Computed values

compound  case  theory  remark  result
the reaction Al(dmap)(CH3)2* → Al(dmap)(CH3)* + CH3* on Al-terminated NiAl(100)  dmap: 1-dimethylamino-2-propoxide  r2SCAN+rVV10//rev-vdW-DF2  this method puts whole depositions too far uphill  reaction energy relative to isolated adsorbed species, without coadsorbate interactions -0.33 eV
dissociation of adsorbed cyclo[CH2CH2CH2CH2CH2CH] into cyclo[CH2CH2CH2CH2CHCH]* and H* on Pt(111)  -  rev-vdW-DF2  not checked against measurements  reaction energy relative to isolated adsorbed species, without coadsorbate interactions -0.14 eV
(2×1)-reconstructed Si(100) carrying one F on every dimer atom  etch step (*Ge)2(*GeF)SiF + F(g) → (*Ge)(*GeF)SiF2 + *Ge• (F• breaking the Si-Ge back bond, from the Si side; Ge in place of three of the site's Si neighbours), 1.18 nm² surface cell  RPBE//r2SCAN+rVV10  not checked against measurements; its electronic state is in doubt  reaction energy from the separated reactants to the product -3.57 eV
CH2(ads) → CH(ads) + H(ads) on Al-terminated D023-ZrAl3(110)  -  RPBE//rev-vdW-DF2  not checked against measurements  reaction energy relative to isolated adsorbed species, without coadsorbate interactions 0.58 eV